DFT results

one Nb atom on free-standing pristine monolayer h-BN by HSE06+rVV10 on r2SCAN+rVV10 geometries (remark: not checked against measurements; assumes that the spin changes freely) -> through-sheet diffusion barrier from where the atom lands 5.20 eV
Pb on pristine free-standing 1L h-BN (single atom) by HSE06+rVV10 on r2SCAN+rVV10 geometries (remark: not checked against measurements; assumes that the spin changes freely) -> through-sheet diffusion barrier from where the atom lands 10.95 eV
one Ti atom on free-standing pristine graphene, at 6% biaxial tension by r2SCAN+rVV10 (remark: not checked against measurements) -> through-sheet diffusion barrier from where the atom lands 4.39 eV
one Co atom on suspended single-layer 1T-ZrS₂ with a closest-spaced pair of V_S, one per face by RPBE on r2SCAN+rVV10 geometries (remark: not checked against measurements; the empty opening is metastable) -> through-sheet diffusion barrier from where the atom lands 1.66 eV